Computed values

With PBEsol, we obtain for Ru at the Σ9 (111)/(-1-15)[1-10] asymmetric tilt grain boundary in fcc Cu (1.0 solute atoms per nm²) (remark: the same calculation in r2SCAN missed its lab check; a lower structure may exist) an energy change on moving the solute from its most stable bulk Cu site to the most stable segregation site (negative if bound) of -0.15 eV.